{"formula": "LaCu2P2", "sg": "P4/nmm", "xc": "r²SCAN", "volumetric mass density [g/cm³]": 6.50, "energy above the convex hull of competing phases [meV per atom]": 24, "cohesive energy [eV per atom]": 4.52, "total density of states (TDOS) at E_F [per eV per atom]": 0.18}
{"formula": "trigonal K3Br2Cl", "sg": "P-3m1", "xc": "HSE06", "theoretical minimum direct band gap [eV]": 5.70}
{"formula": "Mg-doped cubic AlN (10^19 cm⁻³) grown at 1400 °C with an anion share of 1", "xc": "VASP (PBEsol)", "acceptor level E_A [eV]": 0.252}
{"formula": "negatively charged NV center with a side-site silicon atom in diamond strained by (+0.1%, +0.1%, −2%)", "xc": "VASP (PBE)", "D_ZFS [MHz]": 3006, "zero-field splitting parameter E [MHz]": 412, "isotropic part of the ¹³C hyperfine tensor at C1 [MHz]": 108}
{"formula": "MoS2: monolayer MoS2 with 1 C and 1 H added, and 3 S removed, structure 4b0245", "xc": "Our DFT code (PBEsol)", "energy referenced to the starting point [eV]": -0.08}
{"formula": "cubic Na6Cr2O9", "sg": "Fm-3m", "xc": "r²SCAN", "magnetic moment per atom [μB per atom]": 0.00}
{"formula": "orthorhombic TbNiSi2", "sg": "Cmcm", "xc": "r²SCAN", "volumetric mass density [g/cm³]": 7.03, "energy above the convex hull of competing phases [meV per atom]": -31, "total density of states (TDOS) at E_F [per eV per atom]": 0.36}
{"formula": "rhombohedral BaLaCu3", "sg": "R-3m", "xc": "r²SCAN", "V/N [Å³ per atom]": 26.4}
{"formula": "orthorhombic NbO2Br", "sg": "Ama2", "xc": "r2SCAN+rVV10", "E_form [eV per atom]": -2.38}
{"formula": "triclinic Al5Ge2O4(AsO4)5", "sg": "P1", "xc": "r²SCAN", "E_form [eV per atom]": -2.08}
{"formula": "cubic LaIn3", "sg": "Pm-3m", "xc": "r²SCAN", "E_form [eV per atom]": -0.59, "experimental value": "formation enthalpy -209 kJ/mol, or -0.542 eV/atom (AuCu3 type, 298 K, calorimetry)"}
{"formula": "orthorhombic V12B16H", "sg": "Cmm2", "xc": "r²SCAN", "E_form [eV per atom]": -0.82}
{"formula": "tantalum-doped WS2 with a dopant concentration of 10^20.5 cm⁻³, annealed at 425 °C after growth at 950 °C, an anion share of 0.7 and a hydrogen partial pressure of 10^−3.5 bar", "xc": "VASP (PBEsol)", "remark": "hydrogen from H2 or its compound with the anion, whichever gives it the lower chemical potential; an upper limit", "log10 of the number of compensating elementary charges per cm³": 12}
{"formula": "Na7O2Br3", "sg": "I4/mmm", "xc": "r²SCAN", "hole self-trapping energy [eV]": 0.66, "self-trapped hole level depth [eV]": 1.59}
{"formula": "monoclinic HfZr2", "sg": "Cm", "xc": "r²SCAN", "volumetric mass density [g/cm³]": 8.81, "energy above the convex hull of competing phases [meV per atom]": 11, "cohesive energy [eV per atom]": 5.93, "total density of states (TDOS) at E_F [per eV per atom]": 0.70}
{"formula": "trigonal NaY3C", "sg": "P-3m1", "xc": "r2SCAN+rVV10", "V/N [Å³ per atom]": 27.6}
{"formula": "trigonal Pb2Cu2Ge3O9", "sg": "P3", "xc": "HSE06+D3", "theoretical band gap E_g [eV]": 2.30}
{"formula": "GaAs–20% GaP solid solution with 10^19.9 cm⁻³ Be doping, grown at 1000 °C (anion share 0.53)", "xc": "HSE (33% exact exchange) defect energies in mass action", "base-10 logarithm of the equilibrium solubility in cm⁻³": 20.23}
{"formula": "monoclinic Bi2ZnF8", "sg": "C2/m", "xc": "r²SCAN", "volumetric mass density [g/cm³]": 6.64, "energy above the convex hull of competing phases [meV per atom]": 25, "cohesive energy [eV per atom]": 3.77}
{"formula": "ZnSe doped to 10^19.55 cm⁻³ with nitrogen and grown at 700 °C in 10^0 bar of hydrogen with the anion chemical potential a fraction 0 of the way from the anion-poor to the anion-rich limit", "xc": "VASP (PBEsol with hybrid band edges)", "common logarithm of the number of holes per cubic centimeter": 15.15, "log10 of the number of compensating elementary charges per cm³": 17.27}
{"formula": "orthorhombic CaPtAl", "sg": "Pnma", "xc": "r²SCAN", "E_form [eV per atom]": -1.03}
{"formula": "sodium-doped SnS with a dopant concentration of 10^18.7 cm⁻³, annealed at 250 °C after growth at 370 °C, an anion share of 1 and a hydrogen partial pressure of 10^0 bar", "xc": "VASP (PBEsol with hybrid band edges)", "remark": "hydrogen from H2 or its compound with the anion, whichever gives it the lower chemical potential; an upper limit", "log10 of the number of compensating elementary charges per cm³": 12}
{"formula": "tetragonal ZnGa2GeN4", "sg": "I-4", "xc": "HSE06", "V/N [Å³ per atom]": 11.3}
{"formula": "orthorhombic PbThTe3", "sg": "Pnma", "xc": "HSE06", "theoretical minimum direct band gap [eV]": 1.76}